Calculated properties

When Cs2ZnS2O6 [R-3m] is calculated with PBEsol, the C33 is 18.72 GPa, the C44 is 18.83 GPa, the isotropic Poisson ratio (VRH) is 0.243, the polycrystalline longitudinal elastic wave velocity vl is 3.609 km s⁻¹, the S-wave velocity of the polycrystalline material is 2.103 km s⁻¹ and the θD from elastic constants is 272.6 K.

We ran vdW-DF-cx on tetragonal CsCdSb [P4/nmm] and found that its C33 is 32.81 GPa, its C44 is 6.97 GPa, its isotropic Poisson ratio (VRH) is 0.278, its polycrystalline longitudinal elastic wave velocity vl is 2.530 km s⁻¹, its S-wave velocity of the polycrystalline material is 1.404 km s⁻¹ and its θD from elastic constants is 141.3 K.

When Li2SrMgP2O8 [P-3] is calculated with PBE, the C33 is 144.3 GPa, the C44 is 55.21 GPa, the isotropic Poisson ratio (VRH) is 0.253, the polycrystalline longitudinal elastic wave velocity vl is 6.848 km s⁻¹, the S-wave velocity of the polycrystalline material is 3.939 km s⁻¹ and the θD from elastic constants is 585.5 K.

We ran PBEsol on tetragonal Sr2HfPbO6 [P4/mmm] and found that its C33 is 297.8 GPa and its C44 is 61.80 GPa.